Simulation summary

- TaRuCN [R3m, no. 160]: PBEsol energy of formation -0.40 eV per atom
- Pb2SnGe [P-4m2]: WC energy of formation 0.23 eV per atom
- Zn6S4SeTe [P3m1]: PBE energy of formation -0.69 eV per atom
- Mo2ZrN3 [P-3m1]: PBE energy of formation -0.63 eV per atom
- MgCd2BeS4 [P3m1]: PET-OMat-S (machine-learned potential) energy of formation -0.84 eV per atom
- Ti2TaRu3 [Cmmm, no. 65]: PBEsol energy of formation -0.61 eV per atom
- LaMn2NbO6 [Pc, no. 7]: PBE+U energy of formation -2.86 eV per atom
- Ag2SeP [R-3m, no. 166]: PBEsol energy of formation 0.17 eV per atom